LDA run on Ga₄P₂AsSb (I4̄) (remark: doubtful: it includes the strain energy of another functional's geometry) finished: heat of formation = -0.3 eV/atom
r²SCAN run on CoPdGe2 (Pmc21), 1 + 1 superlattice finished: heat of formation = -0.3 eV/atom
MACE-MPA-0+D3(BJ) (machine-learned potential) run on SnGeSe4 (I-4), 1 + 1 superlattice finished: heat of formation = -0.3 eV/atom
PBEsol run on TaNbMo₆ (P4/mmm), periodic 1/1 multilayer finished: heat of formation = -0.1 eV/atom
LDA run on Ba₂MoWO₈ (P2/c), periodic 2/2 multilayer (remark: doubtful: it includes the strain energy of another functional's geometry) finished: heat of formation = -2.9 eV/atom
LDA run on TaNbNi₃ (P4mm), periodic 1/1 multilayer (remark: doubtful: it includes the strain energy of another functional's geometry) finished: heat of formation = -0.3 eV/atom
r2SCAN-L run on Zr₆SnPb (P6̄m2), periodic 1/1 multilayer (remark: doubtful: it includes the strain energy of another functional's geometry) finished: heat of formation = -0.3 eV/atom
r²SCAN run on NbWIr₆ (P3̄m1), periodic 2/2 multilayer finished: heat of formation = -0.5 eV/atom
LAK run on NiAgIn4 (P4/nbm), 1 + 1 superlattice (remark: doubtful: it includes the strain energy of another functional's geometry) finished: heat of formation = 0.0 eV/atom
PBEsol run on Y₄C₂SeS (R3m), periodic 2/2 multilayer finished: heat of formation = -1.2 eV/atom
PBEsol run on Ta₂NiIrP₂ (Pmn2₁), periodic 2/2 multilayer finished: heat of formation = -0.8 eV/atom
r²SCAN run on Y₂Ir₂Zn (Immm) finished: heat of formation = -0.9 eV/atom
SevenNet-0 (machine-learned potential) run on Ag₂SnAsP (P2/c), periodic 2/2 multilayer finished: heat of formation = 0.1 eV/atom
PBEsol run on Cr₄CoRh (F4̄3m), periodic 1/1 multilayer finished: heat of formation = 0.1 eV/atom
PBEsol run on AgLaPt₂Al₂ (P3̄m1) finished: heat of formation = -0.9 eV/atom
LAK run on CaMgZn₂O₂S₂ (P3m1), periodic 1/1 multilayer (remark: doubtful: it includes the strain energy of another functional's geometry) finished: heat of formation = -1.9 eV/atom
SevenNet-0 (machine-learned potential) run on scandium niobate (ScNbO₄) (P2₁2₁2) finished: heat of formation = -3.0 eV/atom
PET-OMAD-S (machine-learned potential) run on LaScPd2In2 (P-3m1) finished: heat of formation = -0.7 eV/atom
PBEsol run on SrRhNiSb₂ (P4/nmm) finished: heat of formation = -0.7 eV/atom
PBEsol run on TaNbPt (Fmmm) finished: heat of formation = -0.4 eV/atom
PBEsol run on MgCdScN (P2/c), periodic 2/2 multilayer finished: heat of formation = 0.0 eV/atom
PBEsol run on V₄InGaC₂ (P3̄m1), periodic 2/2 multilayer finished: heat of formation = -0.5 eV/atom
HSE06 run on FeB-type titanium monosilicide (remark: doubtful: it includes the strain energy of another functional's geometry) finished: heat of formation = -0.8 eV/atom; vs measured: formation enthalpy -159 kJ/mol
PET-OMat-S (machine-learned potential) run on Zr₆Al₂BC (Fm3̄m), periodic 1/1 multilayer finished: heat of formation = -0.5 eV/atom
PBEsol run on SrNiRuGe₂ (I4̄m2) finished: heat of formation = -0.5 eV/atom
r²SCAN run on FePtCo₂Mn₄Pd₄ (P1), periodic 4/4 multilayer (remark: doubtful) finished: heat of formation = -0.1 eV/atom
r²SCAN run on Cu₃Ni₃Li₂ (R3̄m), periodic 1/1 multilayer finished: heat of formation = 0.0 eV/atom
SevenNet-0 (machine-learned potential) run on LaScAl₄ (Pmma), periodic 2/2 multilayer finished: heat of formation = -0.5 eV/atom
LDA run on SnSi₄C (Cm) (remark: doubtful: it includes the strain energy of another functional's geometry) finished: heat of formation = 0.3 eV/atom
vdW-DF2 run on MgCo₂Zn₃Si₂ (P3m1) (remark: doubtful: it includes the strain energy of another functional's geometry) finished: heat of formation = -0.2 eV/atom
PBEsol run on A15 Ta₃Ge finished: heat of formation = -0.2 eV/atom
SevenNet-l3i5 (machine-learned potential) run on Sc2GaS (P63/mmc) finished: heat of formation = -1.2 eV/atom